First-principles data

Within BLYP, substitutional iridium on the cobalt site (Ir_Co) in Heusler FeCo2Ge (1 in every 16 substituted) is found to have a density of states within about 0.4 eV of the Fermi energy of 1.174 states/eV per atom, an electron spin polarization in an energy window around EF of -67.69 %, a net spin magnetization integrated over the cell of 42.58 μ_B and a largest on-site spin moment of 2.750 μ_B. Within PBEsol, a neutral scandium vacancy defect (Vac_Sc) (site 1 of 2) in Sc3Mn2PdGe3 (Amm2) (supercell of 36 atoms) (remark: not the ground state) is found to have a density of states within about 0.4 eV of the Fermi energy of 0.756 states/eV per atom, an electron spin polarization in an energy window around EF of -25.21 %, a net spin magnetization integrated over the cell of 19.02 μ_B and a largest on-site spin moment of 2.525 μ_B.